Calculated properties

Q: What does MS1 give for Al5As2NSb2 (R3m, no. 160)?
A: The heat of formation is -0.3 eV/atom.

Q: What does PET-MAD-S 1.6 (machine-learned potential) give for AsFSe (P63mc, no. 186)?
A: The V/N is 20 Å³ per atom.

Task: estimate the SCAN+rVV10 result for Ga3As2Sb (Immm) (on the lattice of In3As2Sb).
Answer: electronic DOS in a window of about ±0.2 eV centered on the Fermi energy 0.611 states/eV per atom

Q: What does r2SCAN+rVV10 give for CoCu (Pm-3m) (at 10 GPa) (remark: doubtful: it includes the strain energy of another functional's geometry)?
A: The ΔH relative to P-3m1 is 267.4 meV per atom.